Calculated properties

HfNbGaC (P$\bar{3}$m1) by r²SCAN => basal-plane ρ$_e$-ph at room temperature 40.02 μΩ·cm, c-axis resistivity due to electron-phonon scattering at room temperature 39.30 μΩ·cm, EPC constant λ 0.342, conduction-electron mean free path at room temperature 7.207 nm
ordered ZnS$_{0.5}$Se$_{0.5}$ (P3m1), ε$_{biax}$ = +1% in the (0001) plane by r²SCAN => a-axis length 3.940 Å, lattice parameter c 6.377 Å, volumetric mass density 4.684 g/cm³, ⟨d$_{NN}$⟩ 2.373 Å, minimum first-shell distance around Se 2.435 Å, longest Se bond length in the first coordination shell 2.458 Å